We ran HSE06 ΔSCF on r2SCAN geometries on Si on B's site next to interstitial H in cubic BAs (space group F-43m) (charge 0, atom: As with 3 B at 2.07 Å and 1 Si at 2.43 Å, 2.4 Å from the defect) (remark: such values missed their lab check; one k-point can split like atoms by about 0.3 eV) and found that its ΔBE(As 3d) vs. defect-free bulk is -0.37 eV.